Relaxed structures from a DFT study of interstitial O near the interface of amorphous Al2O3 on amorphous InGaZnO4

They can include metastable forms and reference structures, such as a clean host or a free molecule. Learned potentials proposed many of the starting structures, and made any amorphous part.

A periodic cell (Al52Ga20In20O159Zn20), relaxed in r2SCAN:
271
Lattice="11 0 0 0 11 0 0 0 25.6374" pbc="T T T"
O 7.55 9.473 0.238
O 0.261 9.898 0.239
Ga 8.297 3.783 0.349
In 2.575 3.949 0.487
Zn 6.918 0.252 0.665
Zn 3.493 0.554 0.699
O 5.689 7.178 0.67
Ga 5.678 5.296 1.091
O 8.943 5.361 1.134
In 3.556 7.508 1.086
O 1.369 7.712 1.138
In 9.393 9.081 1.054
O 5.804 3.235 1.181
In 10.933 6.137 1.179
O 3.822 5.386 1.321
O 9.1 2.686 1.625
Zn 0.009 2.88 1.648
O 3.324 9.81 1.594
O 0.392 0.951 1.737
O 3.04 2.209 1.655
Zn 1.446 9.63 1.843
O 0.919 4.476 2.193
O 5.822 0.282 2.362
O 8.792 10.592 2.471
Ga 5.8 2.116 2.574
O 9.642 7.556 2.551
O 6.377 5.551 2.881
Zn 8.44 5.83 2.996
Ga 10.363 0.294 3.098
O 4.279 7.698 3.092
Ga 2.838 2.028 3.454
Zn 8.859 2.877 3.524
O 0.403 9.729 3.513
In 4.268 9.878 3.484
O 1.045 6.717 3.728
O 7.161 2.091 3.824
O 4.592 2.678 3.894
Zn 4.977 4.688 3.988
Ga 1.324 4.872 3.986
Ga 10.732 7.987 3.987
In 7.371 10.914 4.127
O 2.905 0.359 4.164
O 9.36 4.548 4.28
Zn 2.867 7.117 4.287
In 6.02 7.316 4.29
O 1.621 3.005 4.375
O 10.103 1.459 4.498
O 6.02 9.379 4.46
O 3.195 5.184 4.578
O 7.922 6.881 4.995
O 2.954 8.833 5.14
Zn 1.603 10.193 5.051
Ga 5.713 2.416 5.506
O 6.168 4.225 5.541
O 8.756 10.057 5.484
Zn 0.117 2.948 5.675
O 10.643 8.124 5.79
O 6.582 0.884 5.939
O 0.842 4.905 5.918
In 8.275 4.977 5.979
O 5.051 6.819 6.124
In 2.784 4.049 6.399
In 9.759 0.537 6.498
O 4.138 2.331 6.59
In 8.65 8.229 6.589
O 0.815 10.742 6.741
Zn 0.274 6.532 6.751
In 3.875 8.29 6.942
O 9.714 2.624 7.036
Zn 2.74 0.926 7.104
O 1.491 2.518 7.188
O 4.142 10.391 7.318
Zn 5.647 5.385 7.364
O 9.385 6.3 7.396
O 1.731 7.675 7.621
In 6.349 10.815 7.669
O 7.422 4.419 7.806
O 7.026 8.802 7.792
Ga 0.799 9.286 7.908
O 3.998 4.51 8.043
O 8.429 0.403 8.159
In 8.083 2.546 8.525
O 6.07 1.869 8.642
Ga 4.408 2.707 8.553
O 10.113 9.051 8.662
In 0.236 3.052 8.804
Zn 8.518 5.519 9.039
O 4.193 8.311 9.048
O 3.329 1.164 9.113
Ga 3.869 10.205 9.23
O 5.943 6.108 9.255
O 1.95 9.761 9.348
O 10.931 1.124 9.554
Zn 2.251 7.588 9.581
O 9.432 3.814 9.654
In 6.311 8.141 9.656
O 5.694 10.376 9.816
O 1.687 3.916 9.999
In 9.352 10.919 10.018
Zn 1.642 0.525 10.088
O 8.318 7.07 10.243
Ga 9.987 7.909 10.179
Ga 4.697 5.278 10.308
O 4.543 3.413 10.379
O 0.489 6.926 10.398
Zn 6.103 1.26 10.545
O 8.054 1.509 10.587
O 3.211 6.394 10.751
Ga 2.879 3.021 11.175
O 9.748 9.371 11.349
In 1.202 5.325 11.606
O 2.181 1.413 11.667
In 9.189 2.845 11.722
O 3.416 9.341 11.777
O 5.447 5.909 11.998
Zn 7.541 6.279 11.977
Ga 4.248 7.489 11.953
O 5.926 8.461 11.96
O 5.221 1.2 12.225
O 10.972 3.65 12.257
O 8.13 4.532 12.396
Zn 5.035 10.301 12.361
O 2.834 4.233 12.534
O 10.103 1.045 12.749
Ga 0.922 1.292 12.982
O 8.334 7.74 13.243
Ga 9.812 8.958 13.166
Ga 2.307 9.101 13.262
Zn 4.367 4.881 13.408
O 0.565 8.276 13.41
O 3.27 7.357 13.483
O 0.577 5.613 13.648
Ga 5.944 2.016 13.662
O 7.796 2.173 13.757
Ga 6.72 8.427 13.775
O 1.559 10.76 13.804
O 5.876 3.819 14.004
Al 0.072 3.985 14.046
O 6.276 10.182 14.049
Al 7.758 4.048 14.051
O 1.001 2.499 14.322
Al 0.662 6.993 14.651
O 9.533 9.919 14.692
In 9.314 1.041 14.784
O 9.453 3.799 14.836
O 7.48 5.577 15.019
O 3.159 9.26 15.063
O 5.738 7.603 15.212
O 5.32 1.437 15.349
O 4.14 5.7 15.32
Al 3.663 7.521 15.299
Al 1.974 10.48 15.514
O 2.001 6.782 15.731
O 10.25 7.239 15.654
Al 6.187 10.919 15.651
O 3.095 3.401 15.819
Al 5.841 5.701 15.806
Al 8.676 6.489 16.011
Al 1.435 2.51 16.057
O 0.699 4.253 16.096
Al 2.478 5.054 16.068
O 7.812 0.326 16.214
Al 9.879 8.962 16.216
O 2.316 0.992 16.266
O 8.18 8.218 16.324
O 0.591 9.658 16.293
Al 4.642 2.782 16.361
O 10.569 1.866 16.46
Al 9.833 3.57 16.652
O 5.771 4.111 16.737
O 5.543 9.745 16.788
Al 6.524 8.202 16.919
O 8.081 2.824 17.223
O 8.943 5.149 17.178
O 3.955 7.682 17.279
O 6.635 6.375 17.369
Al 7.291 4.347 17.603
Al 7.872 1.17 17.762
O 2.553 5.2 17.847
O 2.784 10.241 17.79
O 4.377 1.993 17.911
Al 4.211 9.315 17.851
Al 1.099 9.567 17.982
Al 2.782 1.114 18.081
O 1.571 2.52 18.051
Al 2.764 6.864 18.336
O 10.153 9.015 18.258
O 10.355 3.509 18.479
O 6.474 0.531 18.646
Al 10.899 1.78 18.596
Al 1.166 4.295 18.604
O 1.408 7.957 18.554
O 9.316 0.864 18.692
O 6.743 8.483 18.698
O 0.132 5.744 18.824
O 0.649 0.044 18.862
Al 7.219 6.776 19.148
Al 9.473 5.047 19.191
Al 10.714 7.419 19.206
O 7.476 4.753 19.32
O 8.962 6.838 19.315
Al 9.765 10.335 19.43
Al 5.159 1.539 19.485
O 4.566 9.332 19.634
Al 6.362 9.956 19.751
O 3.358 0.926 19.851
O 3.489 6.733 19.944
O 8.132 10.052 20.174
O 1.857 4.246 20.331
O 0.48 1.873 20.405
O 5.987 6.403 20.387
O 6.053 2.785 20.47
Al 0.981 0.154 20.715
Al 6.181 4.613 20.804
Al 4.886 7.78 20.756
O 5.55 0.329 20.878
O 9.785 4.709 20.921
O 0.152 7.463 20.935
O 2.131 9.774 20.864
Al 3.793 10.52 20.94
Al 2.961 5.464 21.048
O 10.513 10.196 21.005
O 8.183 0.179 21.173
O 6.301 8.87 21.406
Al 1.272 2.991 21.457
O 4.385 4.545 21.609
Al 6.677 1.586 21.832
Al 0.063 5.795 21.785
Al 1.684 8.174 21.755
O 3.655 8.22 22.016
O 1.835 6.27 22.152
Al 7.595 9.767 22.22
O 7.212 4.87 22.31
O 8.28 2.393 22.351
Al 8.902 4.213 22.405
O 0.944 0.465 22.517
O 2.667 2.449 22.485
O 0.396 3.948 22.635
Al 10.583 10.215 22.825
O 3.833 10.944 22.767
Al 4.149 3.337 22.895
O 9.05 9.097 22.993
O 5.625 2.394 23.117
O 9.785 5.964 23.055
O 6.881 0.098 23.199
Al 2.42 0.85 23.296
O 0.757 8.841 23.256
O 5.023 6.407 23.611
Al 6.585 5.748 23.722
Al 4.123 7.862 23.654
Al 9.26 7.471 23.754
Al 5.256 10.816 23.822
Al 8.725 1.772 23.95
O 9.989 0.538 24.208
O 7.567 7.171 24.199
O 9.328 3.585 24.279
Al 0.115 3.928 24.345
O 5.299 9.097 24.291
O 4.047 3.474 24.665
O 2.795 8.006 24.766
O 2.12 0.509 24.956
Al 5.703 2.648 25.017
Al 1.02 8.38 25.006
O 6.695 4.611 25.117
O 7.492 1.969 25.232
O 0.992 5.155 25.221
O 10.248 7.656 25.223
Al 6.536 8.216 25.214
O 5.142 0.833 25.28
O 0.605 2.569 25.35
Al 0.419 0.729 25.503

A periodic cell (Al52Ga20In20O159Zn20, charge +1, net moment 1 μB), relaxed in r2SCAN:
271
Lattice="11 0 0 0 11 0 0 0 25.6374" pbc="T T T"
O 7.604 9.525 0.246
O 0.331 9.944 0.269
Ga 8.348 3.825 0.372
In 2.616 3.966 0.504
Zn 7.002 0.298 0.712
Zn 3.587 0.558 0.704
O 5.738 7.201 0.676
Ga 5.718 5.312 1.125
In 3.612 7.53 1.085
In 9.448 9.124 1.064
O 5.845 3.231 1.189
O 9.025 5.384 1.162
In 0.001 6.176 1.201
O 1.433 7.746 1.157
O 3.866 5.405 1.344
O 9.126 2.697 1.623
Zn 0.028 2.924 1.649
O 3.38 9.823 1.596
O 3.106 2.219 1.651
O 0.45 1.007 1.76
Zn 1.506 9.66 1.873
O 0.975 4.493 2.193
O 5.844 0.302 2.36
O 8.819 10.654 2.453
Ga 5.812 2.134 2.594
O 9.664 7.602 2.561
O 6.419 5.561 2.898
Zn 8.489 5.872 3.01
Ga 10.393 0.34 3.094
O 4.323 7.712 3.095
Ga 2.852 2.05 3.446
Zn 8.871 2.906 3.521
O 0.42 9.765 3.51
In 4.305 9.895 3.492
O 1.045 6.735 3.714
O 7.185 2.111 3.826
O 4.604 2.706 3.902
Zn 4.988 4.717 3.992
Ga 1.346 4.891 3.988
Ga 10.753 8.026 3.996
O 2.938 0.38 4.147
In 7.395 10.941 4.122
Zn 2.876 7.139 4.247
O 9.389 4.564 4.289
In 6.053 7.335 4.296
O 1.648 3.022 4.393
O 10.127 1.498 4.498
O 6.054 9.398 4.472
O 3.208 5.214 4.584
O 7.955 6.899 4.995
Zn 1.636 10.23 5.03
O 2.964 8.85 5.11
Ga 5.693 2.437 5.517
O 8.784 10.078 5.464
O 6.163 4.241 5.552
Zn 0.117 2.995 5.679
O 10.67 8.158 5.801
O 6.564 0.903 5.923
O 0.849 4.931 5.906
In 8.284 4.992 5.975
O 5.072 6.832 6.118
In 2.784 4.079 6.401
In 9.78 0.568 6.472
O 4.111 2.352 6.595
In 8.672 8.256 6.591
Zn 0.275 6.544 6.745
O 0.845 10.785 6.718
In 3.873 8.291 6.912
O 9.712 2.655 7.04
Zn 2.696 0.955 7.1
O 1.48 2.581 7.227
Zn 5.644 5.387 7.349
O 4.123 10.4 7.283
O 9.396 6.307 7.401
O 1.745 7.686 7.586
In 6.326 10.812 7.63
O 7.42 4.425 7.794
O 7.03 8.813 7.777
Ga 0.804 9.295 7.844
O 8.412 0.414 8.098
O 3.987 4.527 8.072
In 8.05 2.54 8.482
O 6.038 1.879 8.623
Ga 4.374 2.707 8.556
O 10.105 9.049 8.579
In 0.198 3.063 8.827
Zn 8.497 5.516 9.028
O 4.176 8.313 9.025
O 3.298 1.163 9.105
O 5.939 6.112 9.238
Ga 3.846 10.213 9.18
O 1.931 9.765 9.318
O 10.931 1.106 9.499
Zn 2.251 7.631 9.548
In 6.295 8.15 9.63
O 9.374 3.791 9.686
O 5.666 10.371 9.768
In 9.344 10.908 9.93
Zn 1.625 0.523 10.093
O 1.59 3.895 10.129
Ga 9.987 7.895 10.087
O 8.316 7.076 10.207
Ga 4.681 5.268 10.26
O 0.495 6.929 10.342
O 4.488 3.41 10.388
Zn 6.058 1.215 10.505
O 8.006 1.443 10.536
O 3.189 6.389 10.717
Ga 2.862 3.005 11.237
O 9.779 9.371 11.25
In 1.326 5.432 11.602
O 2.183 1.376 11.698
In 8.986 2.835 11.695
O 3.368 9.309 11.802
Zn 7.504 6.295 11.938
Ga 4.242 7.484 11.924
O 5.894 8.46 11.903
O 5.427 5.889 11.959
O 5.157 1.2 12.175
O 10.822 3.474 12.385
O 8.123 4.579 12.43
Zn 4.972 10.298 12.36
O 2.805 4.225 12.599
O 10.14 1.135 12.66
Ga 0.969 1.179 13.035
Ga 9.783 8.891 13.029
O 8.28 7.748 13.16
O 0.525 8.176 13.334
Ga 2.264 9.023 13.28
Zn 4.371 4.929 13.428
O 3.269 7.253 13.442
O 0.368 5.517 13.489
Ga 5.91 2.017 13.595
O 7.769 2.163 13.618
Ga 6.67 8.414 13.737
O 1.47 10.642 13.866
O 5.853 3.804 14.023
O 6.243 10.181 13.993
Al 7.708 4.066 14.07
Al 10.994 3.929 14.191
O 0.853 2.379 14.365
O 9.499 9.97 14.477
Al 0.568 6.871 14.562
In 9.315 1.122 14.741
O 9.334 3.676 14.914
O 3.076 9.162 15.043
O 7.448 5.554 15.066
O 5.709 7.62 15.165
O 5.296 1.416 15.263
Al 3.657 7.453 15.277
O 4.159 5.654 15.372
O 10.138 7.2 15.504
O 1.951 6.691 15.591
Al 1.897 10.35 15.621
Al 6.163 10.91 15.597
O 3.02 3.342 15.767
O 0.674 4.269 15.936
Al 5.854 5.609 15.922
Al 9.799 8.944 15.906
Al 2.446 5.007 16.041
O 7.81 0.335 16.136
Al 1.342 2.498 16.088
Al 8.597 6.455 16.128
O 2.102 0.933 16.26
Al 4.525 2.669 16.306
O 8.181 8.275 16.325
O 0.401 9.604 16.351
O 10.44 1.889 16.543
O 5.486 9.747 16.73
Al 9.633 3.554 16.771
O 5.632 4.012 16.842
Al 6.499 8.244 16.886
O 9.06 5.19 17.245
O 6.616 6.471 17.336
O 3.916 7.642 17.256
O 7.983 2.755 17.422
O 2.676 10.1 17.624
O 4.225 1.684 17.724
Al 7.916 1.029 17.754
O 2.469 5.192 17.815
Al 4.163 9.289 17.806
O 1.526 2.574 18.019
Al 2.539 0.97 18.07
Al 6.816 3.832 18.113
Al 0.93 9.548 18.068
Al 2.725 6.846 18.325
O 10.318 3.512 18.531
O 1.37 7.919 18.549
O 6.483 0.399 18.575
Al 10.862 1.78 18.624
Al 1.156 4.277 18.693
O 6.744 8.536 18.685
O 10.223 9.103 18.661
O 0.87 0.198 18.805
O 9.316 0.77 18.775
O 0.172 5.735 19.049
Al 7.221 6.812 19.082
Al 9.444 5.093 19.159
Al 5.024 1.306 19.262
O 8.963 6.887 19.301
Al 10.708 7.45 19.314
O 5.747 2.975 19.428
O 7.444 4.892 19.352
O 4.537 9.383 19.613
Al 9.486 10.289 19.715
O 3.311 0.836 19.815
Al 6.402 9.951 19.797
O 3.509 6.718 19.915
O 1.964 4.177 20.348
O 0.472 1.924 20.421
O 6.02 6.535 20.409
O 7.992 10.181 20.55
Al 0.979 0.213 20.712
O 6.521 3.03 20.683
Al 4.824 7.817 20.734
O 5.598 0.533 20.825
O 9.719 4.758 20.936
O 2.057 9.76 20.861
Al 3.731 10.478 20.946
Al 6.259 4.866 20.958
Al 2.994 5.453 21.033
O 0.087 7.539 21.049
O 10.445 10.429 21.136
Al 1.314 2.979 21.496
O 6.133 8.898 21.466
O 4.471 4.587 21.618
Al 0.041 5.814 21.755
Al 1.658 8.182 21.799
Al 6.691 1.598 21.921
O 3.602 8.225 22.02
O 1.827 6.254 22.095
Al 7.592 9.613 22.17
O 8.339 2.346 22.36
Al 8.954 4.22 22.443
O 7.285 4.948 22.427
O 1.044 0.528 22.528
O 2.741 2.501 22.519
O 0.38 3.938 22.625
O 3.896 10.946 22.737
Al 4.205 3.405 22.932
Al 10.639 10.289 22.908
O 6.958 0.082 23.017
O 9.078 9.108 23.02
O 5.663 2.426 23.141
O 9.853 5.965 23.118
Al 2.513 0.891 23.315
O 0.795 8.899 23.304
O 5.072 6.432 23.613
Al 4.17 7.891 23.644
Al 6.641 5.809 23.826
Al 9.332 7.491 23.786
Al 5.343 10.812 23.771
Al 8.811 1.803 23.982
O 10.066 0.567 24.242
O 9.366 3.598 24.299
Al 0.16 3.982 24.347
O 7.632 7.221 24.251
O 5.371 9.114 24.274
O 4.116 3.514 24.696
O 2.853 8.035 24.77
O 2.201 0.551 24.971
Al 5.746 2.641 25.046
Al 1.082 8.423 25.039
O 5.215 0.821 25.235
O 7.535 1.964 25.219
O 6.761 4.654 25.186
O 1.054 5.194 25.226
O 10.312 7.696 25.256
Al 6.59 8.265 25.251
O 0.658 2.615 25.356
Al 0.509 0.775 25.535

A periodic cell (Al52Ga20In20O159Zn20, charge +1, net moment 1 μB), relaxed in r2SCAN:
271
Lattice="11 0 0 0 11 0 0 0 25.6374" pbc="T T T"
O 7.574 9.485 0.227
O 0.29 9.92 0.233
Ga 8.289 3.775 0.325
In 2.573 3.948 0.488
O 5.679 7.177 0.612
Zn 6.956 0.263 0.688
Zn 3.566 0.545 0.69
Ga 5.686 5.301 1.075
O 8.946 5.354 1.098
In 3.569 7.511 1.083
O 1.39 7.721 1.138
In 9.415 9.097 1.059
O 5.862 3.244 1.169
In 10.943 6.147 1.191
O 3.833 5.384 1.313
O 3.095 2.212 1.641
O 9.09 2.68 1.604
Zn 10.992 2.9 1.646
O 3.346 9.812 1.588
O 0.415 0.977 1.742
Zn 1.47 9.646 1.847
O 0.927 4.479 2.188
O 5.817 0.299 2.342
O 8.792 10.62 2.447
O 9.643 7.555 2.544
Ga 5.795 2.131 2.57
O 6.383 5.571 2.86
Zn 8.436 5.831 2.964
Ga 10.367 0.31 3.084
O 4.292 7.701 3.087
Ga 2.84 2.036 3.437
Zn 8.853 2.89 3.507
O 0.397 9.737 3.497
In 4.27 9.885 3.485
O 1.044 6.725 3.714
O 7.161 2.098 3.815
O 4.592 2.694 3.888
Zn 4.977 4.707 3.971
Ga 1.333 4.881 3.981
Ga 10.73 7.993 3.983
O 2.903 0.367 4.145
In 7.37 10.931 4.12
O 9.351 4.565 4.255
Zn 2.867 7.129 4.276
In 6.024 7.33 4.295
O 1.628 3.014 4.365
O 10.103 1.478 4.478
O 6.024 9.395 4.454
O 3.199 5.199 4.575
O 7.923 6.902 4.996
Zn 1.602 10.207 5.036
O 2.954 8.846 5.129
Ga 5.71 2.434 5.499
O 6.165 4.244 5.523
O 8.761 10.062 5.458
Zn 0.124 2.959 5.664
O 10.649 8.138 5.786
O 6.578 0.901 5.933
O 0.844 4.915 5.908
In 8.272 4.995 5.96
O 5.053 6.84 6.128
In 2.787 4.064 6.397
In 9.759 0.551 6.462
O 4.138 2.345 6.591
In 8.651 8.246 6.586
Zn 0.273 6.54 6.741
O 0.814 10.759 6.727
In 3.865 8.303 6.938
O 9.72 2.63 7.021
Zn 2.729 0.944 7.106
O 1.491 2.53 7.179
O 4.129 10.411 7.313
Zn 5.644 5.399 7.357
O 9.386 6.311 7.389
O 1.733 7.688 7.611
In 6.334 10.83 7.66
O 7.415 4.429 7.785
O 7.03 8.826 7.8
Ga 0.8 9.298 7.883
O 4 4.525 8.046
O 8.425 0.415 8.119
In 8.076 2.55 8.489
Ga 4.407 2.719 8.548
O 6.067 1.873 8.638
O 10.106 9.053 8.626
In 0.24 3.048 8.8
Zn 8.511 5.519 9.018
O 4.18 8.333 9.049
O 3.314 1.183 9.133
Ga 3.857 10.232 9.22
O 5.935 6.12 9.255
O 1.936 9.776 9.341
O 10.924 1.138 9.589
O 9.418 3.807 9.626
Zn 2.25 7.621 9.576
In 6.295 8.153 9.651
O 5.674 10.394 9.825
O 1.721 3.892 9.977
In 9.344 10.901 9.951
Zn 1.626 0.518 10.13
Ga 9.984 7.893 10.13
O 8.316 7.062 10.23
Ga 4.691 5.283 10.301
O 4.561 3.414 10.377
O 0.494 6.929 10.377
Zn 6.099 1.278 10.548
O 8.054 1.479 10.574
O 3.202 6.407 10.752
Ga 2.897 2.988 11.163
O 9.758 9.366 11.296
In 1.258 5.334 11.559
O 2.19 1.395 11.716
In 9.187 2.832 11.666
O 3.384 9.36 11.816
O 5.441 5.92 11.995
Zn 7.53 6.249 11.95
Ga 4.227 7.503 11.962
O 5.897 8.478 11.95
O 10.973 3.674 12.145
O 5.229 1.223 12.243
Zn 5.021 10.324 12.336
O 8.149 4.513 12.402
O 2.851 4.215 12.513
O 10.136 1.122 12.795
Ga 0.961 1.293 13.061
Ga 9.798 8.916 13.084
O 8.308 7.723 13.212
Ga 2.294 9.123 13.31
Zn 4.367 4.88 13.397
O 0.557 8.263 13.409
O 3.268 7.364 13.503
O 0.64 5.567 13.65
Ga 5.934 2.04 13.69
Ga 6.696 8.42 13.746
O 7.788 2.18 13.805
Al 0.02 3.967 13.884
O 1.516 10.756 13.911
O 5.883 3.845 14.023
O 6.259 10.173 14.049
Al 7.777 4.044 14.062
O 0.992 2.58 14.362
Al 0.674 6.96 14.629
O 9.486 9.927 14.572
In 9.32 1.06 14.782
O 9.507 3.833 14.826
O 7.486 5.557 15.044
O 3.106 9.235 15.118
O 5.751 7.609 15.225
O 4.137 5.694 15.326
Al 3.652 7.508 15.317
O 5.329 1.44 15.384
O 10.222 7.224 15.576
Al 1.924 10.435 15.638
Al 6.189 10.909 15.638
O 1.987 6.762 15.746
Al 5.834 5.666 15.802
O 3.083 3.391 15.857
Al 8.67 6.478 16.038
Al 9.838 8.955 16.017
Al 1.423 2.523 16.108
Al 2.502 5.054 16.11
O 7.826 0.296 16.23
O 2.249 0.984 16.319
Al 4.608 2.746 16.424
O 0.719 4.246 16.393
O 8.206 8.231 16.366
O 0.458 9.661 16.387
O 10.539 1.845 16.501
Al 9.866 3.586 16.66
O 5.736 4.092 16.784
O 5.549 9.771 16.821
Al 6.521 8.198 16.929
O 8.074 2.847 17.076
O 8.963 5.149 17.195
O 3.982 7.672 17.291
O 6.665 6.361 17.355
Al 7.298 4.354 17.581
Al 7.82 1.252 17.696
O 2.721 10.162 17.754
O 4.324 1.884 17.942
O 2.624 5.223 17.88
Al 4.193 9.31 17.857
Al 2.664 1.024 18.149
O 1.589 2.539 18.119
Al 0.983 9.561 18.099
Al 2.774 6.883 18.355
O 10.272 3.457 18.523
Al 1.166 4.329 18.503
O 6.455 0.477 18.592
O 1.38 7.919 18.553
O 10.19 9.055 18.575
Al 10.983 1.831 18.687
O 6.737 8.465 18.712
O 9.276 0.773 18.848
O 0.768 0.177 18.851
O 0.107 5.717 18.855
Al 7.208 6.752 19.142
Al 9.456 5.011 19.227
O 7.473 4.707 19.311
O 8.942 6.809 19.345
Al 10.704 7.386 19.262
Al 5.055 1.499 19.54
O 8.241 1.587 19.528
O 4.545 9.311 19.645
Al 9.485 10.129 19.747
O 3.325 0.837 19.916
Al 6.353 9.854 19.859
O 3.459 6.748 19.983
O 1.847 4.252 20.303
O 5.949 6.36 20.335
O 0.432 1.903 20.483
O 5.979 2.779 20.453
O 7.98 10.067 20.52
Al 0.941 0.189 20.755
O 5.62 0.325 20.847
Al 6.15 4.602 20.778
Al 4.838 7.708 20.789
O 1.999 9.728 20.818
O 9.774 4.694 20.957
Al 2.932 5.448 21.044
O 0.092 7.458 20.994
Al 3.702 10.372 20.979
O 10.41 10.378 21.152
Al 1.297 3.028 21.462
O 6.19 8.74 21.478
O 4.368 4.546 21.608
Al 6.64 1.639 21.819
Al 0.057 5.77 21.824
Al 1.633 8.159 21.778
O 3.602 8.336 22.001
O 1.835 6.288 22.152
Al 7.579 9.581 22.184
O 8.274 2.357 22.294
O 7.178 4.854 22.291
Al 8.863 4.204 22.407
O 2.686 2.457 22.479
O 1.011 0.438 22.559
O 0.463 3.998 22.648
O 3.873 10.948 22.745
Al 4.147 3.353 22.902
Al 10.604 10.239 22.936
O 6.983 0.087 22.997
O 9.056 9.073 23.032
O 5.61 2.372 23.112
O 9.779 5.938 23.097
Al 2.477 0.869 23.313
O 0.753 8.835 23.285
O 5.019 6.478 23.483
Al 4.14 7.944 23.629
Al 6.557 5.772 23.688
Al 5.349 10.857 23.747
Al 9.274 7.451 23.791
Al 8.738 1.759 23.909
O 10.011 0.547 24.216
O 9.329 3.562 24.227
O 7.564 7.171 24.186
O 5.364 9.144 24.246
Al 0.113 3.958 24.343
O 4.064 3.484 24.667
O 2.83 8.048 24.765
O 2.168 0.55 24.974
Al 5.722 2.66 25.014
Al 1.046 8.385 25.026
O 6.676 4.615 25.071
O 5.203 0.828 25.234
O 7.507 1.965 25.187
O 0.996 5.177 25.226
O 10.263 7.663 25.25
Al 6.557 8.236 25.203
O 0.61 2.595 25.348
Al 0.465 0.758 25.519
